Computed values

| formula | space group | case | method | remark | result |
|---|---|---|---|---|---|
| AuAl2 | Fm-3m | Al migration by the vacancy mechanism, self-diffusion | optB86b-vdW on r²SCAN geometries | not checked against measurements; activation energies built on it missed their lab check | migration energy for three-dimensional diffusion 0.89 eV |
| Al1 N1 Ti2 | P6_3/mmc | vacancy-assisted Ge migration, Al-site substitutional–vacancy pair, vacancy also on the Al site | PBEsol on r²SCAN geometries | not checked against measurements; activation energies built on it missed their lab check | migration barrier within the (001) plane 0.80 eV; highest transition-state energy among the impurity hops, referenced to the ground-state impurity–vacancy complex 0.61 eV |
| rutile SnO2 | P4_2/mnm | Hf hopping between interstitial positions, path: the lowest for long-range travel along one line, charge +4 | PBEsol | not checked against measurements | diffusion barrier 1.10 eV; activation volume for migration (positive when the barrier increases with pressure) 2.1 Å3; strain derivative of the migration barrier for biaxial strain in the (001) plane (tensile positive) -140 meV/%; strain coefficient of the migration energy under uniaxial tension along [100] -27 meV/% |
| ZB InP | - | S hopping between interstitial positions, path: the lowest for long-range travel, charge 0 | HSE06 | - | diffusion barrier 0.97 eV |
| Si1 Ti1 | Pnma | vacancy-assisted La migration, replacing silicon, paired with a silicon vacancy, with b < c < a | PBEsol on r²SCAN geometries | not checked against measurements; activation energies built on it missed their lab check | diffusion barrier along [010] 2.97 eV; upper-bound migration barrier for diffusion in the (100) plane 4.53 eV; upper bound on the 3D migration barrier 4.56 eV; highest transition-state energy among the impurity hops, referenced to the ground-state impurity–vacancy complex 2.97 eV |
| Ir | Fm-3m | vacancy-assisted Rh migration, Ir-site substitutional–vacancy pair, vacancy also on the Ir site | RPBE on r²SCAN geometries | not checked against measurements | migration energy for three-dimensional diffusion 2.44 eV; highest transition-state energy among the impurity hops, referenced to the ground-state impurity–vacancy complex 2.11 eV; solute–vacancy binding energy (positive = attractive) 0.01 eV |
| Os | P63/mmc | Pd migration by the vacancy mechanism, on Os's site, paired with a vacancy of Os | PBEsol on r²SCAN geometries | not checked against measurements | migration barrier within the (001) plane 3.24 eV; upper bound on the 3D migration barrier 3.42 eV; highest transition-state energy among the impurity hops, referenced to the ground-state impurity–vacancy complex 2.23 eV; solute–vacancy binding energy (positive = attractive) 0.38 eV |
| Si2 Ti1 | Cmcm | Mo hopping between interstitial positions, lattice constants a < c < b | PBEsol on r²SCAN geometries | not checked against measurements | diffusion barrier along [100] 2.06 eV; migration barrier within the (010) plane 2.06 eV; upper bound on the 3D migration barrier 3.37 eV; formation energy of the highest transition state for Mo migration, referenced to bulk Mo 6.00 eV |
| N2 Ta1 Ti1 | I4_1/amd | vacancy-assisted Sn migration, ordered compound, not a random alloy, X_N–V_N pair (X = migrating atom) | r²SCAN | not checked against measurements; activation energies built on it missed their lab check | diffusion barrier along [010] 2.40 eV; upper bound on the 3D migration barrier 2.46 eV; highest transition-state energy among the impurity hops, referenced to the ground-state impurity–vacancy complex 0.77 eV |
| Ru1 Si1 | Pm-3m | vacancy-assisted Ir migration, Ru-site substitutional–vacancy pair, vacancy also on the Ru site | RPBE on r²SCAN geometries | not checked against measurements; an upper bound; activation energies built on it missed their lab check | migration energy for three-dimensional diffusion 3.71 eV; highest transition-state energy among the impurity hops, referenced to the ground-state impurity–vacancy complex 3.50 eV |
| diffusion of the pair of substitutional Cl and a vacancy on Si sites along the coincidence interface of Si-terminated NiSi2(111) with Ti-terminated TiN(111) | - | domain-matched at 7:12 surface unit cells, 10.9° twist, TiN carrying strains of -2.8% and -2.8% | RPBE | the same calculation in r2SCAN missed its lab check; an idealized interface | migration energy barrier in the [-101] direction 2.45 eV; migration energy barrier in the [1-21] direction 2.45 eV; migration barrier along the easiest direction, referenced to bulk 0.89 eV; migration barrier in the easiest direction minus the bulk's, plus the segregation energy -0.13 eV |
| diffusion of the interstitial H along the Σ5 (210)[001] symmetric tilt grain boundary in rock-salt TiN | - | - | PBEsol | not checked against measurements | migration energy barrier in the [001] direction 0.58 eV; migration energy barrier in the [1-20] direction 2.59 eV; migration barrier along the easiest direction, referenced to bulk 0.26 eV; migration barrier in the easiest direction minus the bulk's, plus the segregation energy -2.27 eV |
| Au | Fm-3m | vacancy-assisted Be migration, Au-site substitutional–vacancy pair, vacancy also on the Au site | r²SCAN | not checked against measurements | migration energy for three-dimensional diffusion 0.16 eV; highest transition-state energy among the impurity hops, referenced to the ground-state impurity–vacancy complex 0.16 eV; solute–vacancy binding energy (positive = attractive) 0.14 eV |
| diffusion of the interstitial C along the Σ3 (112)[1-10] symmetric tilt grain boundary in L12 Al3Sc | - | - | RPBE | not checked against measurements | migration energy barrier in the [1-10] direction 1.21 eV; migration energy barrier in the [11-1] direction 1.85 eV; migration barrier along the easiest direction, referenced to bulk -0.55 eV; migration barrier in the easiest direction minus the bulk's, plus the segregation energy -1.23 eV |
| TiB2 | P6/mmm | Li migration by the vacancy mechanism, on Ti's site, paired with a vacancy of Ti | r²SCAN | not checked against measurements; activation energies built on it missed their lab check | migration barrier within the (001) plane 4.97 eV; upper bound on the 3D migration barrier 8.61 eV; highest transition-state energy among the impurity hops, referenced to the ground-state impurity–vacancy complex 1.68 eV |
| C1 W2 | P-31m | Na hopping between interstitial positions | PBEsol on r²SCAN geometries | not checked against measurements | migration barrier within the (001) plane 1.45 eV; migration energy for three-dimensional diffusion 2.99 eV; formation energy of the highest transition state for Na migration, referenced to bulk Na 7.93 eV |